Ca₆Mg₅Sn in Cmmm by r2SCAN meta-GGA -> calculated band gap with spin-orbit coupling 0.00 eV
Pd2Sn4Sb in R-3m by r2SCAN meta-GGA -> calculated band gap with spin-orbit coupling 0.00 eV
BaBi₃Pd₅ in Cmcm by r2SCAN meta-GGA -> calculated band gap with spin-orbit coupling 0.00 eV
AcHg2Al2 in P4/nmm by r2SCAN meta-GGA -> calculated band gap with spin-orbit coupling 0.00 eV
Tl in Fm3̄m by r2SCAN meta-GGA -> calculated band gap with spin-orbit coupling 0.00 eV; vs observed: Tl (hexagonal): band gap = 0 eV (metallic, no gap)
Hf₂N₄Sc₃ in C2/m by r2SCAN meta-GGA -> calculated band gap with spin-orbit coupling 0.00 eV
Rh₂SbSnSr in P4/nmm by r2SCAN meta-GGA -> calculated band gap with spin-orbit coupling 0.00 eV
MoNiPt₂ in Pmmn by r2SCAN meta-GGA -> calculated band gap with spin-orbit coupling 0.00 eV
O₆SbScTa in P4₂nm by HSE06 hybrid DFT -> calculated band gap with spin-orbit coupling 0.00 eV
Sr3Rh2Au2Ge4 in Immm by r2SCAN meta-GGA -> calculated band gap with spin-orbit coupling 0.00 eV
Hf₂TiZn in P4/mmm by r2SCAN meta-GGA -> calculated band gap with spin-orbit coupling 0.00 eV
Hf₂Ni₃ in I4/mmm by r2SCAN meta-GGA -> calculated band gap with spin-orbit coupling 0.00 eV
ordered NbW₁.₅Mo₀.₅ in Imma by r2SCAN meta-GGA -> calculated band gap with spin-orbit coupling 0.00 eV
Bi₄CoFe₃O₁₂ in P1 by HSE06 hybrid DFT -> calculated band gap with spin-orbit coupling 2.60 eV
BiFeTaO6 in P42nm by r2SCAN+U -> calculated band gap with spin-orbit coupling 0.00 eV
TeTi in P6̄m2 by HSE06 hybrid DFT -> calculated band gap with spin-orbit coupling 0.00 eV
AuBa₆NP₂ in P2₁/c by r2SCAN+rVV10 -> calculated band gap with spin-orbit coupling 0.00 eV
Sn2TeS in R-3m by HSE06 hybrid DFT -> calculated band gap with spin-orbit coupling 0.00 eV
Sb₃Sc₁₀Sn₃ in P6̄2m by r2SCAN meta-GGA -> calculated band gap with spin-orbit coupling 0.00 eV
K3NaHg2F9 in P-3m1 by r2SCAN meta-GGA -> calculated band gap with spin-orbit coupling 0.00 eV
Hf₂In₅Ni₂Zr₂ in P2/m by r2SCAN meta-GGA -> calculated band gap with spin-orbit coupling 0.00 eV
EuAu₃(CN)₆·3H₂O in P6₃/mcm by r2SCAN+rVV10 -> calculated band gap with spin-orbit coupling 0.00 eV
Mg₂Pt₅Sn in Pbam by HSE06 hybrid DFT -> calculated band gap with spin-orbit coupling 0.00 eV
Rh2PtGa in P4/mmm by r2SCAN meta-GGA -> calculated band gap with spin-orbit coupling 0.00 eV